Computed values

| Crystal | Symmetry | System | Theory | Longest distance from Th to its first shell of neighbours [Å] | Mean transverse strain [%] |
|---|---|---|---|---|---|
| TiZrThO₆ | #8 | ε_[100] = -0.8%, uniaxial | HSE06 | 2.356 | 0.276 |